Computed values

* monoclinic Al7 N8 Sc1 (space group Cm, #8), Ga dopant on a Sc site, alloy with an ordered atomic arrangement: r2SCAN meta-GGA distance between Ga and its nearest neighbor N in the 0 charge state 1.92 Å, displacement of Ga from the lattice site in charge state 0 0.05 Å
* Al7BN8 (space group Cm), Ga on Al's site, an ordered alloy, on the 4b site with 4 N neighbours at a mean 1.90 Å: r2SCAN meta-GGA distance between Ga and its nearest neighbor N in the +2 charge state 1.84 Å, displacement of Ga from the lattice site in charge state +2 0.19 Å, distance between Ga and its nearest neighbor N in the +1 charge state 1.89 Å, displacement of Ga from the lattice site in charge state +1 0.12 Å, distance between Ga and its nearest neighbor N in the 0 charge state 1.90 Å, displacement of Ga from the lattice site in charge state 0 0.01 Å